{"compound": "Zr3Pt2AuAl3", "space_group": "P-62m, #189", "system": "(10-10) slab, 17.7 Å film", "method": "LDA", "density of states within about 0.2 eV of the Fermi level [states/eV per atom]": 0.600}
{"compound": "RbFeO6I", "space_group": "P312, #149", "system": "(11-20) slab, 10.1 Å film", "method": "r²SCAN+rVV10", "remark": "doubtful: the run may have ended in a false, metastable or unconverged electronic or spin state", "net magnetic moment [μB per atom]": 0.44}
{"compound": "In3Al2P4As", "space_group": "Cm, #8", "method": "BEEF-vdW", "calculated band gap [eV]": 1.30}
{"compound": "HCdOF", "system": "(010) film, about 11 Å thick (on the ordered crystal's own axes), with Cl for the outermost F", "method": "HSE06", "calculated band gap [eV]": 3.46}
{"compound": "CoPdAs6", "space_group": "C2/m, #12", "system": "neutral Vac_As (site 2 of 4), 32-atom cell", "method": "AM05", "density of states within about 0.4 eV of the Fermi level [states/eV per atom]": 0.346}
{"compound": "RbNaCdSe2", "space_group": "Cccm, #66", "method": "PBEsol", "volume [Å³ per atom]": 29.3}
{"compound": "CrRh2", "space_group": "Cmcm, #63", "system": "(010) slab, 20.5 Å film", "method": "r²SCAN", "density of states within about 0.2 eV of the Fermi level [states/eV per atom]": 1.122}
{"compound": "Mn2Fe4CoNi2Pd3", "space_group": "Pmm2, #25", "method": "HSE03", "remark": "doubtful: it includes the strain energy of another functional's geometry", "energy of mixing from Mn2Fe4CoNi5 and Mn2Fe4CoPd5 in the Pmm2 structure [meV/atom]": -64.91}